When LaNiO<sub>3</sub> (010) (space group Pnma) (terminated by a half layer of O over Ni and, on the other side, terminated by a half layer of O over LaO) is calculated with DFT (r2SCAN), the mean surface energy is 1.73 J/m² and the mean tensile surface stress averaged over directions is 0.9 N/m. When LaIr<sub>3</sub> (01-12) (space group R-3m) (terminated by 3 Ir over La) is calculated with DFT (r2SCAN), the surface energy is 1.90 J/m2. When migration of the F<sub>O</sub>–Va<sub>O</sub> pair in α-quartz germanium(IV) oxide (space group P3<sub>1</sub>21) (charge state +1) is calculated with hybrid DFT (HSE06), the migration barrier (in all three dimensions) is 3.64 eV and the top of the highest hop in which the guest moves is 2.46 eV. We ran DFT (r2SCAN) on a chemically disordered alloy of CuMo<sub>0.375</sub>W<sub>0.625</sub>O<sub>4</sub> (space group P-1) and found that its mixing energy is 0.6 meV/atom, its interaction parameter is 0.014 eV per shared site, its net spin moment is 0.00 μB/atom, its density is 6.93 g/cm³ and its volume above Vegard's law is -0.1 %. When Cu<sub>4</sub>NiSi<sub>2</sub>S<sub>7</sub> (102) (space group P1) (terminated by Cu<sub>2.5</sub>NiSi<sub>2</sub> (out of Cu<sub>4</sub>NiSi<sub>2</sub>) over 7 S, from the bulk band edges) is calculated with DFT (r2SCAN), the electron affinity is 4.62 eV. When B diffusing interstitially in ordered zinc-blende Si<sub>0.5</sub>Ge<sub>0.5</sub> (charge state +1) is calculated with RPA+ on r2SCAN's orbitals, the migration barrier (in all three dimensions) is 0.59 eV. When ordered Ga<sub>0.5</sub>Al<sub>0.5</sub>Sb (110) (space group I-42d) (terminated by GaAlSb<sub>2</sub> over GaAlSb<sub>2</sub>, from the bulk band edges) is calculated with hybrid DFT (HSE06), the ionization energy is 4.99 eV. When a Tm dopant on a Ga site in α-gallium sesquioxide (at the defect's most favorable μ limit) is calculated with r2SCAN with HSE06 band edges, the formation energy with Fermi level in mid gap is 1.58 eV. We ran hybrid DFT (HSE06) on anticotunnite dilithium oxide (101) (terminated by Li<sub>2</sub>O over Li, from the bulk band edges) (remark: The electron affinity lies outside the usual range, so it may be wrong) and found that its ionization energy is 3.23 eV. When the (100) surface of Ca4Ti4O11 (space group P1) (ending in O over O and Ca2Ti2 and, on the other side, ending in 2 O over O) is calculated with DFT (r2SCAN), the mean surface energy is 1.11 J/m² and the mean tensile surface stress averaged over directions is 0.8 N/m. We ran r2SCAN with HSE06 band edges on Si<sub>B</sub> in ZnTi(BO<sub>3</sub>)<sub>2</sub> (space group P2<sub>1</sub>/c) (optimal growth conditions for forming the defect) (remark: further charges may be stable) and found that its formation energy with Fermi level in mid gap is -0.15 eV. We ran DFT (r2SCAN) on Ar diffusing interstitially in zinc-blende cadmium(II) telluride (charge state 0) (remark: this method missed its lab check) and found that its migration barrier (in all three dimensions) is 0.92 eV.